orthorhombic InSr₄Si₃ (space group Pmm2) by r2SCAN => formation energy per atom -0.53 eV/atom
triclinic UPdSe₆ (space group P1̄) by r2SCAN+rVV10 => formation energy per atom -0.59 eV/atom
Li4CrWPo2O12 (space group P1) by r2SCAN => formation energy per atom -1.81 eV/atom
monoclinic PuP₂IO₈ (space group C2/m) by r2SCAN+U => formation energy per atom -2.33 eV/atom